DFT results

Within transition-state theory on HSE06-D3(BJ)//r2SCAN+rVV10, the reaction O-H* + CoCp(CO)2 → O-Co(CO)2* + CpH (CoCp(CO)2 = dicarbonyl(cyclopentadienyl)cobalt) at a full inhibitor layer of acetic acid (bound by AcOH + OH* → C2H3O2* + H2O; 3.4 per nm²) on amorphous SiO2 with 4.1 OH per nm² (1.45 nm² cell, gas at 10 Pa) (remark: not checked against measurements; from a constrained structure, not a true saddle; one patch of a glass that a learned potential made; the slab has a lower form; with estimated vibrations) is found to have a log10 of the forward rate constant from the adsorbed state (s⁻¹) at 250 °C of -16.7.
Within rev-vdW-DF2//r2SCAN+rVV10, the reaction Hf(NMe2)4 → C8H23HfN4* + H* (by C-H scission; Hf(NMe2)4 = tetrakis(dimethylamido)hafnium) at a full inhibitor layer of (dimethylamino)dimethyl(octyl)silane (bound by SiMe2(nOct)(NMe2) → SiC11H26N* + CH3*; 1.3 per nm²) on clean W(110) (surface cell area 1.48 nm²) (remark: not checked against measurements; its electronic state is in doubt) is found to have an activation barrier from the adsorbed state of 1.09 eV and a ΔEr for forming the adsorbed products from the non-interacting reactants of -0.27 eV.
Within transition-state theory on rev-vdW-DF2//r2SCAN+rVV10, the reaction HfCl4 → HfCl3* + Cl* on bare β-Mo2N(001) (in-plane cell area 1.44 nm², pressure of the gas 10 Pa) (remark: this method missed its lab check on sticking probabilities; its electronic state is in doubt; r2SCAN+rVV10's magnetism here may be an artefact; the product is barely a minimum; the slab has a lower form) is found to have a lg(k_rev/s⁻¹), T = 250 °C of 12.6.
The reaction Mn(EtCp)2 → Mn(EtCp)* + EtCp* (Mn(EtCp)2 = bis(ethylcyclopentadienyl)manganese) on clean Ru(0001) (in-plane cell area 1.01 nm², pressure of the gas 10 Pa) was studied in transition-state theory on optB88-vdW//r2SCAN+rVV10 (remark: r2SCAN+rVV10 missed its lab check on sticking probabilities; crowded by its periodic images; from a constrained structure, not a true saddle; the adsorbed molecule has a nearly broken bond; the gas's spin state is unsure; with estimated vibrations), where its log10 of the site-normalized net reaction rate in s⁻¹ at 150 °C, with competing channels neglected equals 4.2, its log10 of the site-normalized net reaction rate in s⁻¹ at 250 °C, with competing channels neglected equals 4.2, its log10 of the site-normalized net reaction rate in s⁻¹ at 350 °C, with competing channels neglected equals 4.1 and its log10 of the site-normalized net reaction rate in s⁻¹ at 450 °C, with competing channels neglected equals 4.1.
The reaction [C4H9S]* + SiH3(NSi2H6) → NSi2H6* + [C4H9S]SiH3 at a full inhibitor layer of butanethiol (bound by BuSH → C4H9S* + ½ H2; 5.6 per nm²), less one molecule per cell, on bare TiN(100) slab (surface cell area 1.78 nm²) was studied in optB88-vdW//r2SCAN+rVV10 (remark: not checked against measurements; a higher saddle may lie on the way; an unconfirmed saddle; its electronic state is in doubt; other bonds change too; the reference layer relaxed to a lower form), where its activation barrier from the adsorbed state equals 2.08 eV.
Tricarbonyl(trimethylenemethane)ruthenium adsorbed on a full inhibitor layer of thiophene (bound by thiophene → C4H3S* + ½ H2; 4.7 per nm²) on clean Cu(111) (in-plane cell area 1.48 nm², pressure of the gas 10 Pa) was studied in transition-state theory on optB88-vdW//r2SCAN+rVV10 (remark: not checked against measurements; with estimated vibrations), where its common logarithm of the fraction of sites occupied by the intact molecule at equilibrium at 250 °C, disregarding reactions equals -8.6.
ZrCl4 adsorbed on a full inhibitor layer of (dimethylamino)trimethylsilane (bound by SiMe3(NMe2) + H* → SiC3H9* + C2H7N; 2.5 per nm²), less one molecule per cell, on a-HfO2 slab with 6.7 surface OH per nm² (in-plane cell area 1.19 nm², pressure of the gas 10 Pa) was studied in transition-state theory on HSE06-D3(BJ)//r2SCAN+rVV10 (remark: not checked against measurements; one patch of a glass that a learned potential made; with estimated vibrations), where its common logarithm of the fraction of sites occupied by the intact molecule at equilibrium at 250 °C, disregarding reactions equals 0.0.
Within r2SCAN+rVV10, the reaction RuCp2 → C10H9Ru* + H* (by C-H scission, on the surface's metal atoms; RuCp2 = bis(cyclopentadienyl)ruthenium) on (2×1) oxygen-covered Mo(110) surface (½ ML in threefold sites) (surface cell area 1.12 nm²) (remark: not checked against measurements) is found to have a ΔEr for forming the adsorbed products from the non-interacting reactants of -0.98 eV.
The reaction Ru(dmbd)(CO)2* + H2 → RuH(CO)2(dmbd·H)* (and then RuC8H12O2 leaves to the gas) on Si(100)-(2×1), with one H on each dimer atom, carrying the product of Ru(dmbd)(CO)3 → Ru(dmbd)(CO)2* + CO (surface cell area 1.18 nm²) was studied in optB88-vdW//r2SCAN+rVV10 (remark: not checked against measurements; an approximate top, which may be no true saddle), where its activation barrier from the adsorbed state equals 1.14 eV and its ΔE‡ relative to the separated reactants equals 1.04 eV.
The reaction Ir(MeCp)(chd) → Ir(MeCp)* + chd (Ir(MeCp)(chd) = (1,3-cyclohexadiene)(methylcyclopentadienyl)iridium) on amorphous Si3N4 film surface with NH2 and NH site densities of 4.3 and 4.3 nm⁻², respectively (surface cell area 1.16 nm²) was studied in r2SCAN+rVV10 (remark: one patch of a glass that a learned potential made; the saddle covers only part of the step; the slab has a lower form), where its Bader partial charge on the reacting N atom in the transition-state structure equals -1.55 e and its Bader partial charge on the reacting Ir atom in the transition-state structure equals 0.60 e.
The reaction O-[C6H11]* + HfCl4 → O-HfCl3* + [C6H11]Cl at a full inhibitor layer of 3-hexyne (bound by hexyne + H* → C6H11*; 2.7 per nm²), less one molecule per cell, on amorphous WO3 with 4.1 OH per nm² (a model of tungsten's native oxide) (1.46 nm² cell) was studied in optB88-vdW//r2SCAN+rVV10 (remark: not checked against measurements; one patch of a glass that a learned potential made; other bonds change too), where its ΔEr for forming the adsorbed products from the non-interacting reactants equals -0.97 eV and its reaction energy from the separated reactants to the separated products equals -0.17 eV.